Computed values

formula; theory; remark; valence band offset Ev(AgInS2) − Ev(CdGeAs2) [eV]; conduction band offset Ec(AgInS2) − Ec(CdGeAs2) [eV]
I-42d AgInS2(101) on I-42d CdGeAs2(101), fit 2; r2SCAN+rVV10; this method missed its lab check; -0.24; 0.43